Simulation summary

Task: estimate the harmonic transition-state theory on RPBE//rev-vdW-DF2 result for CoH(PF3)3* → CoH(PF3)2* + PF3* on Co(0001).
Answer: log10 of the forward rate constant in s⁻¹ at 200 °C 5.7, log10 of the forward rate constant in s⁻¹ at 300 °C 6.9, log10 of the forward rate constant in s⁻¹ at 400 °C 7.7 and log10 k_b (s⁻¹ per site, unit coverages) at 300 °C 4.7

Q: What does RPBE on rescaled r2SCAN geometries give for the Mn_Ru + N_i defect complex in elemental ruthenium (P6_3/mmc) (96-atom host supercell) (remark: not checked against measurements; the functionals find different magnetic states)?
A: The binding energy E_b in the most energetically favorable arrangement identified (positive values indicate attraction) is 0.522 eV.

Task: estimate the PBEsol ΔSCF on r2SCAN geometries result for O on C's site next to Sc on Si's site in 4H-SiC (P63mc) (4H polytype, charge -1, on the C site with 4 Si at 1.88 to 1.90 Å and the Si site with 4 C at 1.88 to 1.89 Å, atom: Sc with 1 O at 2.11 Å and 3 C at 2.12 to 2.28 Å, part of the defect) (remark: such values missed their lab check, which had only other elements).
Answer: Sc 2p BE shift referenced to the scandium-on-silicon defect with charge -1 0.08 eV

Q: What does HSE06-D3(BJ)//r2SCAN+rVV10 give for the etch step (*NH)(*O)SiF2 + HF(g) + H2O(g) → (*NH)SiF3 + *OH + H2O(g) (HF breaking the Si-O back bond, with H2O as the proton's relay; once the site has reacted with 1 HF) on amorphous Si2N2O with 1.7 NH2, 3.4 OH and 3.4 NH per nm² (at the Si that starts bonded to F at 1.58, F at 1.60, O at 1.62 and N at 1.68 Å, whose 1.62 Å bond breaks, 1.18 nm² cell) (remark: not checked against measurements; one patch of a glass that a learned potential made; one site of one small amorphous model; the surface is metastable, as it has a lower form)?
A: The E_coads (both molecules before reaction, negative when bound) is -1.57 eV and the ΔE_rxn (separated reactants → separated products, best site found) is -0.67 eV.

Q: What does optB88-vdW//rev-vdW-DF2 give for the reaction Ni(iPr-amd)2* → Ni(CH3CH(CH3)NC(CH3)NC(CH3)CH3)(iPr-amd)* + H* on Al/Ni-terminated NiAl(110) precovered with 8.5 H per nm² (1.64 nm² cell, iPr-amd: N,N'-diisopropylacetamidinate) (remark: the same calculation in rev-vdW-DF2 missed its lab check on clean surfaces' barriers; the barrier may be far too high, as the path may not begin at the reactant's lowest pose; the surface itself rearranges; the clean surface was searched harder than the layer)?
A: The transition-state energy relative to that on the clean surface, both referenced to the gas phase is 0.02 eV.

Q: What does RPBE ΔSCF on r2SCAN+rVV10 geometries give for a Hf atom (bonded to 4 Cl, and to 2 Ta of the surface) of intact adsorbed HfCl4 on bare Ta(110) (coverage 0.81 per nm²) (remark: its lab check passed, but had no case like this; partly dissociated, with a bond stretched by over 18%; its calibration, in a metal, may not carry over; less sure for a transition metal in a compound)?
A: The Hf 4f7/2 binding energy (referenced to the Fermi level, calibrated to one measured line) is 15.05 eV.

Q: What does HISS give for a dangling bond on an N atom bonded to two Si, near Si3N4/polar-GaN interfaces (amorphous Si3N4 on GaN(0001) (Ga face), interface no. 1, 5.3 Å from the interface into the Si3N4) (remark: one site in one model; the same calculation in HSE06 missed its lab check)?
A: The thermodynamic charge transition level ε(+1/0) referenced to the GaN valence band maximum is 2.17 eV and the thermodynamic charge transition level ε(0/-1) referenced to the GaN valence band maximum is 2.38 eV.

Task: estimate the HSE06//r2SCAN+rVV10 result for the reaction HF(g) → HF(surface, split or whole) on α-quartz SiO2(10-10) with 7.6 vicinal silanols per nm², after adsorbing 1.5 HF per nm² (A = 1.31 nm² per surface cell) (remark: not checked against measurements).
Answer: mean differential reaction energy over the range from zero to this coverage -0.59 eV and mean reaction energy between 0.8 nm⁻² and this coverage -0.53 eV

Task: estimate the DFT-PBEsol result for the band of the rock of CH2 bonded to C and Ir (mixed with the rock of CH3 bonded to C; one mode per cell) at the reacting site after the step ZnEt2 → ZnEt* + Et* on bare (111)-oriented Ir (A_cell = 1.0 nm²) (remark: not checked against measurements; the product may have lower forms).
Answer: absolute IR intensity A per cell (E-field perpendicular to the surface) 0.0 km/mol

Q: What does DD-RSH-CAM give for Gd on Al's site in Ga3AlP4 (P-43m) (an ordered alloy)?
A: The single stable charge state of the dopant is 0.00 e.

Q: What does DFT-HSE06 give for a fluorine-on-oxygen substitution neighboring a sulfur-on-oxygen substitution (F_O–S_O) in baddeleyite-type hafnium(IV) oxide (lowest-energy structure taken separately for each charge) (remark: not checked against measurements)?
A: The charge-state +1 relaxation volume, Fermi level pinned to the valence band edge is 4.2 Å3, the relaxation volume in charge state +1 with the Fermi level at the conduction band minimum is 4.3 Å3, the change in formation energy per unit tensile biaxial strain in the (001) plane for charge state +1 with the Fermi level at the valence band maximum is -260 meV/% and the linear coefficient of E_f(ε) for uniaxial stress in the [100] direction, ε > 0 in tension, charge state +1, ε_F at the VBM is 6 meV/%.

Q: What does DFT-r2SCAN give for a Ga atom (bonded to 4 O; 3.80 Å from the defect) at interstitial H (charge +1; as a hydroxyl; nearest metals In at 2.5 Å, In at 2.6 Å, Ga at 2.9 Å, In at 3.2 Å and In at 3.5 Å) in amorphous InGaZnO4 of low density (5.53 g/cm³) (remark: not checked against measurements; a learned potential made the glass; without the cell's charged background, about 0.2 eV higher per unit of positive charge; with the core hole its sign may differ)?
A: The Ga 1s binding energy shift without final-state effects, relative to the Ga average in the defect-free film is 0.15 eV and the Ga 1s BE shift (initial state only, same atom, defective minus pristine) is 0.00 eV.

Task: estimate the PBEsol on HSE06 geometries result for a lanthanum-on-hafnium substitution (La_Hf) in zircon-type hafnium(IV) silicate (q = 0, S = 1/2, approximately C1 symmetry) (remark: the defect's images may have set the spin's place).
Answer: total spin population on the Hf atoms -0.01 electrons, total spin population on the La atoms 0.01 electrons, total spin population on the O atoms 1.01 electrons and total spin population on the Si atoms -0.01 electrons

Q: What does ωB97M-V/C-PCM//B3LYP-D4 with no outer waters give for the anation of aqueous [InBr(H2O)5]²⁺ by Br⁻ yielding [InBr2(H2O)4]⁺ + H2O (remark: the same calculation in ωB97M-V/SMD missed its lab check)?
A: The base-10 logarithm of the binding constant K at 25 °C is 12.3.

Q: What does LAK on r2SCAN geometries give for an O atom (bonded to 1 In, 2 Ga and 1 Zn; 3.70 Å from the defect) at an O vacancy holding one H (charge +1; as H on metal; the missing O was bonded to 2 Ga and 1 Zn; nearest metals Ga at 1.6 Å, Zn at 2.6 Å, Ga at 2.7 Å, Ga at 2.9 Å and Ga at 3.1 Å) in amorphous In-Ga-Zn oxide (In:Ga:Zn = 1:2:1) (remark: such values missed their lab check; a learned potential made the glass)?
A: The ¹⁷O QCC (C_Q) is 1.05 MHz.

Task: estimate the RPBE on rescaled rev-vdW-DF2 geometries result for one Zn atom filling a single Si vacancy in the top atomic layer of the Si-terminated (021) facet of ZrSi2 (axes c < a < b) (remark: the same calculation in rev-vdW-DF2 missed its lab check on pure metals; metastable, as the impurity lies lower away from the site).
Answer: substitutional formation energy E_form (Zn supplied by solid zinc, Si removed to solid silicon) 0.48 eV and energy of segregation from the corresponding site 5.6 Å deep to this site (negative if favorable) -0.25 eV

Q: What does ωB97X-D3(BJ) give for the gas-phase ligand exchange Al(CH3)2Cl + SiH2I2 → Al(CH3)ClI + SiH2ICH3?
A: The ΔS_rxn at 298 K and 1 bar is 10.2 J/(mol K) and the ZPE contribution to the enthalpy of reaction is 4.1 kJ mol⁻¹.

Q: What does PBEsol on r2SCAN geometries give for amorphous Ti38B25N37 with one Ti atom replaced by In (site average) (remark: not checked against measurements; a learned potential made the glass; other atoms move most in some hops; some hops end in hardly any well; only 2 sites gave a value; sites were chosen for an easy hop of the host's atom)?
A: The migration energy for exchange with a neighbouring Ti vacancy is 1.05 eV.

Q: What does RPBE on r2SCAN geometries give for amorphous Ir45Ta55 with one Ir atom replaced by P (site average) (remark: the same calculation in r2SCAN missed its lab check; a learned potential made the glass; only 1 site gave a value; sites were chosen for an easy hop of the host's atom)?
A: The relative activation energy for vacancy hopping vs Ir (barrier difference less binding) is -1.35 eV.

Q: What does HSE06 on r2SCAN geometries give for an O atom (bonded to 2 In and 1 Ga at 1.86 to 2.12 Å) in non-crystalline In-Ga oxide of metal composition In:Ga = 1:1 (pristine structure from quench run 8) (remark: such values missed their lab check; a learned potential made the glass)?
A: The ¹⁷O QCC (C_Q) is 3.85 MHz.

Task: estimate the DFT-PBEsol result for molybdenum atoms randomly occupying titanium lattice sites in titanium disilicide (Fddd) (9% of Ti sites, equivalent to 2.9 per 100 total lattice sites).
Answer: smallest nearest-neighbour separation between molybdenum atoms 3.19 Å, minimum Mo–Ti nearest-neighbor distance 3.16 Å, minimum Mo–Si nearest-neighbor distance 2.53 Å, smallest nearest-neighbour separation between titanium atoms 3.15 Å, minimum Ti–Si nearest-neighbor distance 2.52 Å and smallest nearest-neighbour separation between silicon atoms 2.49 Å

Q: What does r2SCAN+rVV10 on rev-vdW-DF2 geometries give for an ordered monolayer of the phosphonic acid C8H19O3P (R-PO(OH)2 → RPO3H* + H*, R = octyl, H* on a surface anion) on rutile SnO2, clean (110) surface (surface density 2.33 molecules per nm², 1 in each cell) (remark: not checked against measurements; sensitive to the slab's thickness; protons moved, so the layer isn't quite the equation's product)?
A: The reaction energy per molecule relative to the uncoated surface and gas-phase molecules (negative = favorable) is -4.80 eV.

Task: estimate the transition-state theory with Eckart tunneling on PBE0-D3(BJ)//ωB97X-D3(BJ) result for the gas-phase protolysis YCl3 + HCOOH → Y(HCOO)Cl2 + HCl (remark: the same calculation in ωB97M-V missed its lab check on rates; in ωB97M-V at 300 °C it's limited by collisions, so only an upper bound; overstated, as the saddle lies below the reactants).
Answer: log10 rate constant (cm3 molecule-1 s-1, 100 °C, high-P limit) -9.4, log10 rate constant (cm3 molecule-1 s-1, 200 °C, high-P limit) -9.4, log10 rate constant (cm3 molecule-1 s-1, 300 °C, high-P limit) -9.4 and log10 rate constant (cm3 molecule-1 s-1, 400 °C, high-P limit) -9.4

Task: estimate the DFT-r2SCAN result for a Ga atom (neighbours O at 1.84, 1.85, 1.90 and 2.28 Å; H at 1.59 Å; nearest metal Ga at 2.99 Å; 1.59 Å from the defect) at an O vacancy holding one H (charge +1; as H on metal; the missing O was bonded to 3 Ga; nearest metals Ga at 1.8 Å, Ga at 2.0 Å, Ga at 2.1 Å, Ga at 3.1 Å and Ga at 3.6 Å) in amorphous In-Ga oxide (In:Ga = 1:5) (remark: not checked against measurements; a learned potential made the glass; without the cell's charged background, about 0.2 eV higher per unit of positive charge; with the core hole its sign may differ).
Answer: Ga 1s binding energy shift without final-state effects, relative to the Ga average in the defect-free film -0.22 eV and Ga 1s BE shift (initial state only, same atom, defective minus pristine) -0.13 eV

Q: What does r2SCAN+rVV10 give for zinc-blende-type GaN alloyed with Be and Sn at cation fractions of 12.5% and 12.5%, respectively (fully relaxed, single Ga36Be6Sn6N48 SQS)?
A: The volume per cation site is 22.54 Å3.

Q: What does ωB97M-V//r2SCAN+rVV10 give for the ligand transfer F* + SnCl4 → Cl* + SnFCl3, which hands Cl to a top Mg atom (originally bonded to 5 F) on MgF2(110) (1.58 nm² cell) (remark: not checked against measurements; the product has a lower form)?
A: The energy change of reaction, separated reactants to products after desorption is 1.48 eV and the desorption energy (E_des) of the gas-phase product is 2.39 eV.

Task: estimate the r2SCAN with half a core hole result for an O atom (neighbours In at 2.06 Å (which has 5 O), In at 2.17 Å (6 O), Zn at 2.17 Å (5 O), In at 2.18 Å (6 O)) in amorphous In-Ga-Zn oxide (In:Ga:Zn = 4:2:3) (defect-free, quenched sample 6, 1 eV broadening, energy scale calibrated to ZnO's measured peak) (remark: such values missed their lab check; a learned potential made the glass).
Answer: O K-edge absorption onset at a cross section of 0.25 Mb 531.45 eV, spectral centroid E_c of the oxygen K-edge absorption in the range 528 to 548 eV 538.64 eV, energy position of peak 1 of 3 in the O K-edge X-ray absorption near-edge structure 533.8 eV, absorption peak position E_peak at the O K edge (peak 2 of 3) 539.6 eV and E_peak (O K-edge absorption, peak 3 of 3) 541.7 eV

Task: estimate the DFT-r2SCAN result for N on Se's site in 2H-WSe2 (P63/mmc) (2H polytype, at the measured lattice, charge -1, C3v symmetry, local vibrational mode: the 3rd highest of 3, mostly of atoms other than the defect's N, in a phonon gap) (remark: its lab check passed, but had no case like this).
Answer: harmonic vibrational frequency 169 cm^-1

Q: What does HSE06 on r2SCAN geometries give for BAs (space group F-43m) doped with 5.7×10²⁰ cm⁻³ Si occupying 1.56% of the As sublattice (neutral dopants arranged periodically, fixed undoped r2SCAN cell, without spin-orbit interaction) (remark: this method missed its lab check)?
A: The calculated change in the gap between the host-like VBM and CBM on doping is -0.060 eV.

Q: What does DFT-r2SCAN give for diffusion of the interstitial N along the Σ3 (112)[1-10] symmetric tilt grain boundary in CsCl-type RuAl (remark: not checked against measurements)?
A: The migration energy barrier in the [1-10] direction is 2.00 eV, the migration energy barrier in the [11-1] direction is 2.48 eV, the excess migration barrier over bulk for the easiest direction is 0.02 eV and the migration barrier in the easiest direction minus the bulk's, plus the segregation energy is -0.98 eV.

Q: What does PBEsol on HSE06 geometries give for a nitrogen-on-phosphorus substitution neighboring an oxygen-on-phosphorus substitution (N_P–O_P) in gallium monophosphide (charge 0, spin 1/2, about Cs symmetry, nucleus: Ga with 1 N at 2.02 Å and 3 P at 2.38 to 2.40 Å, 3.35 Å from the atom with the most spin) (remark: the isotropic part lacks core polarization)?
A: The ⁶⁹Ga isotropic hyperfine coupling is 109 MHz and the ⁶⁹Ga anisotropic hyperfine parameter b (A∥ = a + 2b) is 4.42 MHz.

Task: estimate the DFT (LDA) result for rutile TiO2 with 1 Gd_Ti and 1 H_i per 16-f.u. cell (most stable ordering identified (P1), optimized at zero stress, undistorted rutile axes labeled so that a ≤ b) (remark: not checked against measurements; the rutile cell can't hold a distortion that may lower it; undoped rutile TiO2 comes out much too soft; includes local shifts around the defects).
Answer: average polar displacement of Ti along a 0.008 Å, average polar displacement of Ti along b 0.023 Å and c component of the average Ti polar displacement 0.020 Å